First-principles data

1. inverse Heusler Fe$_2$RhGe: r2SCAN magnetic moment 1.36 μB/atom
2. MgAuInS$_2$ (P3m1, No. 156): r²SCAN+rVV10 magnetic moment 0.00 μB/atom